Calculated properties

Calculations on a free-standing 2D crystal of MoNbReS6 (Cm) (2 ML) with r²SCAN+D3(BJ) yield an electron effective mass of 0.68 m0.
With r²SCAN+D3(BJ), we obtain for a sheet of BiSbSe2Te (R3m) (2 layers) a nearest-neighbor distance averaged over all atoms of 2.898 Å, a vertical height h between the lowest and highest atoms of 17.12 Å and an average interlayer distance d of 9.920 Å.